MACE-MPA-0 (machine-learned potential) gives B2 nickel monoaluminide in Pm-3m (uniaxial ε_[001] = +3.6%, ε_⊥ = 0) (remark: without LO-TO splitting) a highest zone-center phonon of 253 cm⁻¹. PBE predicts that NiPt in P3m1 (NSP calculation) (remark: doubtful) has a density of states within about 0.4 eV of the Fermi level of 1.900 states/eV per atom.